Calculated properties

formula; symmetry; case; method; remark; specific surface energy [J/m²]
(1 1 0)-oriented WGeSi surface; I4mm; 4.6 Å film; PBE; doubtful: it includes the strain energy of another functional's geometry; 1.84
(101̄0)-oriented hexagonal InGaO₃ surface; -; 11.5 Å film; PBEsol+D3(BJ); doubtful: it includes the strain energy of another functional's geometry; 1.58
(0 0 1)-oriented Cr3S4-type Co₃Se₄ surface; -; 10.6 Å film; LDA; doubtful: it includes the strain energy of another functional's geometry; 1.54
(0 1 0)-oriented Na₂LaLuS₄ surface; C2/m; 10.1 Å film; PET-OMat-S+D3(BJ) (machine-learned potential); -; 1.01
(1 0 0)-oriented ZrTa₂Ga₉ surface; C2/m; 20.7 Å film; SevenNet-0 (machine-learned potential); -; 0.87
(1 0 0)-oriented Pd₂Ni₃ surface; C2/m; 11.2 Å film; EAM (force field); -; 1.83
(112̄0)-oriented B₂AsSb surface; R3m; 8.9 Å film; PET-OMAD-S (machine-learned potential); -; 1.29
(112̄0)-oriented MgHgZnTe₃ surface; P3m1; 9.0 Å film; PBE+D3(BJ); doubtful: it includes the strain energy of another functional's geometry; 0.37